First-principles data

Q: What does PBEsol give for O replacing N (ON) in trigonal TaTiN (P3m1) (sublattice concentration 1/9)?
A: The substitutional energy is -0.85 eV.

Task: estimate the r2SCAN result for Ti replacing Hf (TiHf) (next to 10 Hf and 2 In) in hexagonal InHf5 (P-62m) (sublattice concentration 1/30).
Answer: density of states within about 0.4 eV of the Fermi energy 0.743 states/eV per atom

Q: What does PBEsol give for a neutral Y-site vacancy (VY) (12-fold site) in hexagonal RuY6Sb2 (P-62m) (simulation box of 27 atoms)?
A: The density of states within about 0.4 eV of the Fermi energy is 1.005 states/eV per atom.

Q: What does PBEsol give for the (110) face of cubic BiIrSc (F-43m) (11.3 Å thin film)?
A: The surface energy σ is 1.19 J m-2.